V2Se3 in P-1; r2SCAN meta-GGA; modulus of rigidity 42.4 GPa; modulus of elasticity in tension 105 GPa; Poisson's coefficient ν 0.24; mass density 5.52 g/cm^3; inverse volume compressibility 66.7 GPa; elastic anisotropy (universal index) 0.09
cubic lanthanum palladium rhodium oxide LaPd$_{3}$Rh$_{4}$O$_{12}$ in No. 204; r2SCAN meta-GGA; 400–700 nm absorption cross section per volume of a sphere in water in the small-particle limit 12 μm²/μm³; 700–1350 nm absorption cross section per volume of a sphere in water in the small-particle limit 5.3 μm²/μm³
tetragonal ordered Ba$_{2.5}$Ca$_{0.5}$Mg$_{2}$ in No. 123; r2SCAN meta-GGA; Im ε$_{inter}$ at ħω = 3 eV 6.2; Im ε$_{inter}$ at ħω = 5 eV 2.0
TiPd9Sn2 in P4/mmm; r2SCAN meta-GGA; (ρλ)_max (worst transport axis) 39.9 ×10⁻¹⁶ Ω m²
monoclinic intermetallic Nb$_{4}$CoRu$_{5}$ in No. 12; r2SCAN meta-GGA; elastic constant C$_{11}$ 359 GPa; elastic constant C$_{12}$ 159 GPa; elastic constant C$_{13}$ 177 GPa; elastic constant C$_{22}$ 368 GPa; elastic constant C$_{23}$ 210 GPa; elastic constant C$_{33}$ 377 GPa
orthorhombic intermetallic LaRuAl$_{4}$ in No. 51; r2SCAN meta-GGA; B$_{0}$ 89 GPa
tetragonal ordered Fr$_{2}$Te$_{0.5}$Se$_{0.5}$ in No. 123; r2SCAN+SOC; spin-splitting energy ΔE (VB) 0.00 meV; valence-band spin-splitting coefficient α 0.00 eV Å; spin-orbit-induced spin splitting in the conduction band 0.00 meV; linear spin-splitting coefficient of the conduction band 0.00 eV Å
Pd4CuIn in C2/m; r2SCAN meta-GGA; copper electric field gradient (V$_{zz}$) 2.43 ×10²¹ V/m²; (V$_{xx}$ − V$_{yy}$)/V$_{zz}$ at the Cu site 0.83; abs(C$_{Q}$) for Cu 12.9 MHz; Cu NQR frequency ν$_{NQR}$ (highest line) 7.18 MHz; indium electric field gradient (V$_{zz}$) 3.44 ×10²¹ V/m²; (V$_{xx}$ − V$_{yy}$)/V$_{zz}$ at the In site 0.62
KLi2TiCl6 in P-1; HSE06 hybrid DFT; theoretical lowest direct bandgap 2.72 eV
monoclinic intermetallic Ta$_{2}$RhIrSn$_{2}$ in No. 6; r2SCAN shifted to the HSE06 gap; theoretical offset of the absorption onset above the band gap 0.60 eV; direct absorption onset at α = 10 μm⁻¹ 2.41 eV; coefficient of direct absorption for 589 nm light 0.18 per μm; ideal solar cell efficiency η (thickness L = 0.5 μm, direct absorption) 13.6 %
tetragonal lanthanum iridium tin phosphide LaIr$_{2}$SnP in No. 129; r2SCAN meta-GGA; wavelength of the dip in R(λ) 650 nm; dip reflectance 46 %
triclinic C$_{12}$H$_{8}$FN$_{3}$ in No. 2; r2SCAN+rVV10; energy above the convex hull 285 meV per atom; cohesive energy per atom 5.31 eV per atom; mass density 1.57 g/cm^3
rhombohedral intermetallic Pt$_{2}$AuSn$_{4}$ in No. 166; r2SCAN meta-GGA; theoretical band gap 0.0 eV
triclinic GaAgI$_{2}$Br$_{2}$ in No. 1; r2SCAN+SOC; spin-splitting energy ΔE (VB) 6 meV; valence-band spin-splitting coefficient α 0.13 eV Å; spin-orbit-induced spin splitting in the conduction band 6 meV; linear spin-splitting coefficient of the conduction band 0.25 eV Å
orthorhombic intermetallic Mg$_{3}$Ni$_{2}$Ga$_{2}$ in No. 57; r2SCAN meta-GGA; Ni 3d PDOS at E$_{F}$ (states/eV/Ni atom) 0.43; Ga 4s PDOS at E$_{F}$ (states/eV/Ga atom) 0.054; Ga 4p PDOS at E$_{F}$ (states/eV/Ga atom) 0.54
orthorhombic intermetallic TiCoRhPt in No. 47; r2SCAN meta-GGA; volume per atom 14 Å³ per atom